At the PBEsol level, PtCoSi4 in #123 (at the lattice parameters of CoNiSi4) shows an average DOS within approximately ±0.2 eV of the Fermi level of 0.187 states/eV per atom. According to PBEsol, CrWCN in #119 (under an applied pressure of 4 GPa) has an average DOS within approximately ±0.2 eV of the Fermi level of 0.639 states/eV per atom, an electron spin polarization in an energy window around EF of 20.46 % and a highest spin magnetic moment among all atomic sites of 1.711 μ_B.